With hybrid DFT (HSE06), we obtain for substitutional Al on the Ge site (AlGe) (site 5 of 5) in Sn$_{3}$Ge$_{5}$Si$_{4}$ (Cm, No. 8) (1 of 15 replaced) (remark: doubtful) an energy of substitution of 0.36 eV.
Calculations on substitutional Te on the Se site (TeSe) in titanium(II) selenide (TiSe) (P$\bar{6}$m2, No. 187) (1 of 18 replaced) with DFT (r2SCAN) yield an energy of substitution of 1.52 eV.
Calculations on substitutional Fe on the Pd site (Fe$_{\mathrm{Pd}}$) (site 2 of 2) in D022 VPd$_{3}$ (1 of 24 replaced) with DFT (r2SCAN) (remark: doubtful: the cells may be in different spin or electronic states, so their differences needn't come from the stated change) yield an energy of substitution of -0.13 eV.
Calculations on As substituting for Ge in HfTi9Ge6 (P312) (1 in 12) with PET-OMAD-S (machine-learned potential) yield an energy of substitution of -0.60 eV.
With DFT (r2SCAN), we obtain for substitutional In on the Sn site (InSn) (site 1 of 3) in Bi$_{2}$Sn$_{3}$As$_{6}$ (Cm, No. 8) (1 of 9 replaced) (remark: doubtful: it includes the strain energy of another functional's geometry) an energy of substitution of -0.29 eV.
Calculations on substitutional Ga on the Ge site (GaGe) (site 1 of 2) in Ag$_{4}$HgGe$_{2}$S$_{7}$ (Cc, No. 9) (1 of 4 replaced) with r2SCAN+SOC yield an energy of substitution of -0.27 eV.
Calculations on substitutional Hf on the Ta site (HfTa) in TaRuPd$_{2}$ (P4/mmm, No. 123) (1 of 8 replaced) with DFT (PBEsol) yield an energy of substitution of -0.85 eV.
With SOGGA, we obtain for substitutional Ni on the Zn site (NiZn) (site 2 of 3) in Ba$_{2}$Zn$_{4}$AlSn$_{3}$ (C222, No. 21) (1 of 12 replaced) (remark: doubtful: it includes the strain energy of another functional's geometry) an energy of substitution of 0.25 eV.
With SevenNet-l3i5 (machine-learned potential), we obtain for substitutional Cr on the Al site (CrAl) in 211 MAX phase Nb$_{2}$AlC (1 of 8 replaced) an energy of substitution of 2.57 eV.
With DFT (PBEsol), we obtain for Mn substituting for Ru in Ba3Ru2NiO9 (P-3m1) (1 in 4) (remark: not the ground state) an energy of substitution of -1.97 eV.
Calculations on substitutional Pb on the In site (PbIn) (6-fold site) in Ni$_{2}$Ag$_{2}$In$_{5}$Bi (P3m1, No. 156) (1 of 15 replaced) with DFT (PBEsol) yield an energy of substitution of 0.57 eV.
Calculations on substitutional vanadium on the Hf site in HfFe$_{4}$Al (F$\bar{4}$3m, No. 216) (1 of 4 replaced) with DFT (PBEsol) (remark: doubtful) yield an energy of substitution of 1.05 eV.
With DFT (PBEsol), we obtain for substitutional Si on the P site (SiP) (next to 1 Al and 3 Ga) in Ga$_{2}$Al$_{3}$N$_{3}$P$_{2}$ (R3m, No. 160) (1 of 8 replaced) (remark: doubtful) an energy of substitution of 1.42 eV.
Calculations on Hf substituting for Sn in NiAs-type PtSn (P63/mmc) (1 in 16) with AM05 (remark: doubtful: it includes the strain energy of another functional's geometry) yield an energy of substitution of -0.63 eV.
Calculations on substitutional Cd on the In site (CdIn) (site 1 of 2) in In$_{2}$Ga$_{3}$Al$_{3}$P$_{8}$ (Pm, No. 6) (1 of 4 replaced) with DFT (r2SCAN) yield an energy of substitution of 1.18 eV.
With DFT (PBEsol), we obtain for substitutional Se on the Te site (SeTe) (site 2 of 2) in palladium ditelluride (PdTe$_{2}$) (Pnma, No. 62) (1 of 16 replaced) an energy of substitution of 0.18 eV.
With DFT (PBEsol), we obtain for substitutional As on the N site (As$_{\mathrm{N}}$) in RbVN$_{2}$ (Fd$\bar{3}$m, No. 227) (1 of 16 replaced) (remark: doubtful: the cell's symmetry or starting geometry may have kept it from a lower structure) an energy of substitution of 1.99 eV.
With hybrid DFT (HSE06), we obtain for substitutional N on the O site (NO) (4-fold site) in RbFeS$_{2}$O$_{8}$ (P$\bar{3}$, No. 147) (1 of 24 replaced) (remark: not the ground state; doubtful: it includes the strain energy of another functional's geometry) an energy of substitution of 5.39 eV.
With OFR2, we obtain for substitutional Pb on the Ga site (PbGa) in Mg$_{4}$RhGa (I4/mcm, No. 140) (1 of 4 replaced) (remark: doubtful: it includes the strain energy of another functional's geometry) an energy of substitution of 0.62 eV.
Calculations on As substituting for S (site 3 of 4) in Pb7SnS8 (P4/mmm) (1 in 16) with DFT-LDA (remark: doubtful: it includes the strain energy of another functional's geometry) yield an energy of substitution of 1.79 eV.
With DFT (r2SCAN), we obtain for Ta substituting for Nb in Nb3Mo4 (R-3) (1 in 12) an energy of substitution of -0.15 eV.
Calculations on substitutional C on the N site (CN) (next to 2 Ti and 2 Zr) in ZrTi$_{2}$N$_{4}$ (Cmcm, No. 63) (1 of 24 replaced) with hybrid DFT (HSE06) (remark: doubtful: it includes the strain energy of another functional's geometry) yield an energy of substitution of 4.41 eV.
With SevenNet-l3i5 (machine-learned potential), we obtain for substitutional Ca on the Li site (CaLi) in LiTiIrSi (F$\bar{4}$3m, No. 216) (1 of 16 replaced) an energy of substitution of 1.75 eV.
With DFT (r2SCAN), we obtain for Ge substituting for Sb in Sc3Hf2Sb3 (P63/mcm) (1 in 12) an energy of substitution of 0.12 eV.